Rb2ZrClI2Br3 (Fmm2)
functional: r2SCAN+rVV10+SOC
remark: doubtful
mean electron mass: 1.25 m_e

trigonal BaSi2
functional: GGA-PBEsol
resistivity times mean free path, ρλ (in the basal plane): 18.26 10⁻¹⁶ Ω m²
resistivity times mean free path, ρλ (along c): 23.75 10⁻¹⁶ Ω m²

ZnSnPAs (I212121)
functional: HSE
highest zone-centre vibration of the computed cell: 334.9 cm⁻¹

CeZn2GaAl (Imm2)
functional: GGA-PBEsol
energy of formation: -0.39 eV/atom

HgInPTe (R3m), -1.5% biaxial strain in the (10-10) plane
functional: HSE12s
volume: 29.4 Å³/atom

Ti2PtPdGa2 (P-6m2), 12 GPa
functional: MACE-MPA-0 (machine-learned potential)
lowest optical phonon at the zone centre (negative if imaginary): 62.12 cm⁻¹

BaCaIr2Ge6 (Amm2), 12 GPa
functional: r²SCAN
longest distance from Ca to its first shell of neighbours: 3.423 Å
change in volume: -9.595 %

CsZn2 (Imma)
functional: r²SCAN
density of states within about 0.2 eV of the Fermi level: 0.485 states/eV per atom